First-principles data

1. CaPd₂Cu₃ (space group P6/mmm): r2SCAN modulus of rigidity 50.2 GPa, elastic modulus (E) 131 GPa, Poisson's ratio 0.31, density 7.72 g/cm³, inverse volume compressibility 114 GPa, universal anisotropy index A^U 0.15
2. La₄AsPS₂ (space group P2/m): r2SCAN+rVV10 modulus of rigidity 46.0 GPa, elastic modulus (E) 116 GPa, Poisson's ratio 0.26, density 5.60 g/cm³, inverse volume compressibility 80.2 GPa, universal anisotropy index A^U 1.3
3. Y₅AsSe₄ (space group Immm): r2SCAN modulus of rigidity 42.1 GPa, elastic modulus (E) 108 GPa, Poisson's ratio 0.28, density 5.77 g/cm³, inverse volume compressibility 83.6 GPa, universal anisotropy index A^U 2.3
4. BaSr₂In (space group P4mm): r2SCAN modulus of rigidity 11.3 GPa, elastic modulus (E) 27.5 GPa, Poisson's ratio 0.21, density 3.74 g/cm³, inverse volume compressibility 16.0 GPa, universal anisotropy index A^U 0.12
5. LaCo8P5 (space group Pmmn): r2SCAN modulus of rigidity 102 GPa, elastic modulus (E) 258 GPa, Poisson's ratio 0.27, density 7.41 g/cm³, inverse volume compressibility 183 GPa, universal anisotropy index A^U 0.09
6. Ag₆RuF₁₂ (space group R3̄): r2SCAN modulus of rigidity 8.5 GPa, elastic modulus (E) 24.1 GPa, Poisson's ratio 0.42, density 5.65 g/cm³, inverse volume compressibility 49.0 GPa, universal anisotropy index A^U 0.74
7. Sr₃Rh₇Cu₂ (space group R3̄m): r2SCAN modulus of rigidity 47.5 GPa, elastic modulus (E) 127 GPa, Poisson's ratio 0.33, density 8.63 g/cm³, inverse volume compressibility 126 GPa, universal anisotropy index A^U 0.13
8. La₃ZnGa₂ (space group P4/mmm): r2SCAN modulus of rigidity 27.0 GPa, elastic modulus (E) 69.2 GPa, Poisson's ratio 0.28, density 6.42 g/cm³, inverse volume compressibility 52.5 GPa, universal anisotropy index A^U 0.61
9. SrCa₂Pd₇Pt₂ (space group R3̄m): r2SCAN modulus of rigidity 37.1 GPa, elastic modulus (E) 101 GPa, Poisson's ratio 0.36, density 9.67 g/cm³, inverse volume compressibility 119 GPa, universal anisotropy index A^U 1.0
10. GdOF (space group R-3m): r2SCAN modulus of rigidity 65.0 GPa, elastic modulus (E) 169 GPa, Poisson's ratio 0.30, density 7.70 g/cm³, inverse volume compressibility 140 GPa, universal anisotropy index A^U 0.36 [expt.: GdOF (phase not stated): density = 7.67 g/cm³]
11. ordered Ba₀.₅Sr₀.₅As₂ (space group Pm): r2SCAN+rVV10 modulus of rigidity 21.8 GPa, elastic modulus (E) 56.5 GPa, Poisson's ratio 0.30, density 5.36 g/cm³, inverse volume compressibility 45.3 GPa, universal anisotropy index A^U 1.7
12. C14H14CdCl2N2O4 (space group P-1): r2SCAN+rVV10 modulus of rigidity 6.8 GPa, elastic modulus (E) 18.2 GPa, Poisson's ratio 0.33, density 2.00 g/cm³, inverse volume compressibility 13.9 GPa, universal anisotropy index A^U 7.2
13. ordered PdSn₀.₅Si₀.₅ (space group Pmn2₁): r2SCAN modulus of rigidity 50.9 GPa, elastic modulus (E) 135 GPa, Poisson's ratio 0.33, density 8.76 g/cm³, inverse volume compressibility 131 GPa, universal anisotropy index A^U 1.4
14. SrPdCuSi₂ (space group I4̄m2): r2SCAN modulus of rigidity 51.9 GPa, elastic modulus (E) 132 GPa, Poisson's ratio 0.28, density 5.82 g/cm³, inverse volume compressibility 98.3 GPa, universal anisotropy index A^U 0.20
15. Cr3Co3B4 (space group Amm2): r2SCAN modulus of rigidity 153 GPa, elastic modulus (E) 374 GPa, Poisson's ratio 0.22, density 7.17 g/cm³, inverse volume compressibility 215 GPa, universal anisotropy index A^U 1.3
16. Y₂Ni₄RhGe₃ (space group P4̄m2): r2SCAN modulus of rigidity 38.5 GPa, elastic modulus (E) 106 GPa, Poisson's ratio 0.38, density 7.75 g/cm³, inverse volume compressibility 141 GPa, universal anisotropy index A^U 0.70
17. CuIn₂SeS₃ (space group P1): r2SCAN modulus of rigidity 12.0 GPa, elastic modulus (E) 32.5 GPa, Poisson's ratio 0.35, density 4.59 g/cm³, inverse volume compressibility 36.5 GPa, universal anisotropy index A^U 3.3
18. TiTa₄Mn₅ (space group P4/mmm): r2SCAN modulus of rigidity 105 GPa, elastic modulus (E) 274 GPa, Poisson's ratio 0.30, density 12.5 g/cm³, inverse volume compressibility 232 GPa, universal anisotropy index A^U 0.79
19. MoPd₄Pt (space group P2/m): r2SCAN modulus of rigidity 78.3 GPa, elastic modulus (E) 210 GPa, Poisson's ratio 0.34, density 13.2 g/cm³, inverse volume compressibility 217 GPa, universal anisotropy index A^U 1.1
20. Y₃Mg₃Pd₂Au (space group P6̄2m): r2SCAN modulus of rigidity 18.2 GPa, elastic modulus (E) 50.6 GPa, Poisson's ratio 0.39, density 6.30 g/cm³, inverse volume compressibility 76.0 GPa, universal anisotropy index A^U 0.59
21. MgNb₂O₆ (space group C2/m): r2SCAN modulus of rigidity 50.3 GPa, elastic modulus (E) 132 GPa, Poisson's ratio 0.31, density 4.56 g/cm³, inverse volume compressibility 113 GPa, universal anisotropy index A^U 1.1 [expt.: MgNb2O6 (columbite, Pbcn): density = 5.04 g/cm³]
22. Co₂NiPdN (space group P4/mmm): r2SCAN modulus of rigidity 84.5 GPa, elastic modulus (E) 224 GPa, Poisson's ratio 0.33, density 9.08 g/cm³, inverse volume compressibility 215 GPa, universal anisotropy index A^U 0.18
23. CsRbSnS₃ (space group C2/m): r2SCAN+rVV10 modulus of rigidity 7.2 GPa, elastic modulus (E) 19.0 GPa, Poisson's ratio 0.33, density 3.55 g/cm³, inverse volume compressibility 18.1 GPa, universal anisotropy index A^U 4.2
24. Ni₃VSe₂S₂ (space group Cmm2): r2SCAN modulus of rigidity 24.1 GPa, elastic modulus (E) 62.0 GPa, Poisson's ratio 0.29, density 4.91 g/cm³, inverse volume compressibility 48.0 GPa, universal anisotropy index A^U 0.67
25. MgRh4Zn2Al (space group P4/mmm): r2SCAN modulus of rigidity 90.2 GPa, elastic modulus (E) 232 GPa, Poisson's ratio 0.28, density 9.08 g/cm³, inverse volume compressibility 180 GPa, universal anisotropy index A^U 0.21
26. Pd₂B (space group Pnnm): r2SCAN modulus of rigidity 49.6 GPa, elastic modulus (E) 137 GPa, Poisson's ratio 0.38, density 9.76 g/cm³, inverse volume compressibility 186 GPa, universal anisotropy index A^U 1.4 [expt.: density = 9.93 g/cm³ (orthorhombic, theoretical density)]
27. Cu₄InSb (space group F4̄3m): r2SCAN modulus of rigidity 25.3 GPa, elastic modulus (E) 70.4 GPa, Poisson's ratio 0.39, density 8.85 g/cm³, inverse volume compressibility 109 GPa, universal anisotropy index A^U 2.4
28. CaSO₃ (space group P2₁/c): r2SCAN modulus of rigidity 37.0 GPa, elastic modulus (E) 94.4 GPa, Poisson's ratio 0.27, density 3.05 g/cm³, inverse volume compressibility 65.2 GPa, universal anisotropy index A^U 0.82
29. Fe₂Co₃Ni (space group Cmmm): r2SCAN modulus of rigidity 98.1 GPa, elastic modulus (E) 253 GPa, Poisson's ratio 0.29, density 8.60 g/cm³, inverse volume compressibility 202 GPa, universal anisotropy index A^U 1.6
30. Hf₆CrBi₂ (space group P6̄2m): r2SCAN modulus of rigidity 51.5 GPa, elastic modulus (E) 133 GPa, Poisson's ratio 0.29, density 13 g/cm³, inverse volume compressibility 104 GPa, universal anisotropy index A^U 0.59
31. La₂Mg₃Ni₂Zn (space group Cm): r2SCAN modulus of rigidity 20.7 GPa, elastic modulus (E) 55.6 GPa, Poisson's ratio 0.34, density 5.23 g/cm³, inverse volume compressibility 58.1 GPa, universal anisotropy index A^U 4.1
32. Nb₂Co₂AlBi (space group I4̄2d): r2SCAN modulus of rigidity 84.6 GPa, elastic modulus (E) 216 GPa, Poisson's ratio 0.27, density 8.75 g/cm³, inverse volume compressibility 159 GPa, universal anisotropy index A^U 0.15